compound, symmetry, theory, volume per atom [A^3/atom]
AlBN₂, P3m1, PBEsol, 8.2
Er₄Fe₅Co₃, P6̄m2, PBE, 15.6